Computed values

DFT-PBEsol gives Pb on Al sites at the Σ9 (221)[1-10] STGB in fcc Al (boundary decorated with one Pb atom per 0.48 nm², elongated along its normal at 0 K with the cross-section held fixed, bicrystal cell of 80 sites, smallest width 5.6 Å, interboundary distance 14 Å) (remark: not checked against measurements) a last normal stress before it first gives way of 6.1 GPa. DFT-PBEsol gives Zr substituting for Ni at the Σ5 (210)[001] symmetric tilt grain boundary in CsCl-type NiAl (boundary decorated with one Zr atom per 0.37 nm², elongated along its normal at 0 K with the cross-section held fixed, bicrystal cell of 88 sites, smallest width 5.7 Å, interboundary distance 14 Å) (remark: not checked against measurements) a last normal stress before it first gives way of 9.5 GPa.